* the reaction Si2H6* → 2 SiH3* on Ir(111) precovered with 7.8 Si per nm², 1.03 nm² cell: RPBE//rev-vdW-DF2 (remark: the reactant is unbound in this method, so this means little) activation barrier from the adsorbed reactant 0.89 eV
* Rh(CH$_3$)(PF$_3$)$_2$(ads) → Rh(PF$_3$)$_2$(ads) + CH$_3$(ads) on Rh(211): RPBE//rev-vdW-DF2 activation barrier from the adsorbed reactant 0.09 eV
* reaction Ti(CH3CH(CH3)O)2(NH3)* → Ti(CH3CH(CH3)O)(NH3)* + CH3CH(CH3)O* on N/Ti-terminated TiN(100): r2SCAN+rVV10//rev-vdW-DF2 (remark: the same calculation in rev-vdW-DF2 missed its lab check) activation barrier from the adsorbed reactant 1.50 eV
* SiF$_2$I* ⟶ SiF$_2$* + I* dissociation on the mixed Ru/Si-terminated (110) facet of RuSi (CsCl type): r2SCAN+rVV10//rev-vdW-DF2 (remark: the same calculation in rev-vdW-DF2 missed its lab check) activation barrier from the adsorbed reactant 0.26 eV